First-principles data

At the evGW@r2SCAN level, SnGeSe4 (P2221) (2 + 2 superlattice) shows a photon energy at which the absorption coefficient reaches 10 μm⁻¹ of 3.323 eV, a reflectance (589 nm) of 20.59 %, a real refractive index (589 nm) of 2.661, an optical extinction coefficient at a wavelength of 589 nm of 0.000, a real refractive index (193 nm) of 2.091 and an optical extinction coefficient at a wavelength of 193 nm of 2.134.